Computed values

formula	case	method	remark	result
a free-standing (101) film of 2 cation layers cut from tetragonal (P42/nmc) ZrO2	indexed on a 3.6 × 3.6 × 5.2 Å cell, in-plane lattice relaxed, with areas as cut, bare	r²SCAN on r²SCAN+rVV10 geometries	not checked against measurements; the film left that phase as it relaxed, and what it became depends on the search	excess energy per surface area (mean of both faces, relative to the crystal) 0.867 J/m²; energy relative to the bulk monoclinic (P21/c) phase 694.7 meV per cation; magnitude of the difference between its faces' vacuum levels 0.00 eV
Pca2_1 Hf0.5Zr0.5O2 (101) slab in vacuum (7 cation layers)	polar c axis, layer-by-layer Hf/Zr ordering, no adsorbates	one-shot HSE06 on r²SCAN+rVV10 orbitals and geometries	not checked against measurements; includes the effect of the field from its faces' net charge	excess energy per surface area (mean of both faces, relative to the crystal) 1.784 J/m²; energy relative to the bulk monoclinic (P21/c) phase 651.5 meV per cation
Pca2_1 HfO2 (111) slab in vacuum (8 cation layers)	c as the polar axis, uptake of 4 H2O per surface in a 45 Å² cell	PBEsol on r²SCAN+rVV10 geometries	not checked against measurements; includes the effect of the field from its faces' net charge	excess energy per surface area (mean of both faces, relative to the crystal and free H2O at 0 K) -0.149 J/m²; energy relative to the bulk monoclinic (P21/c) phase and free H2O at 0 K 33.8 meV per cation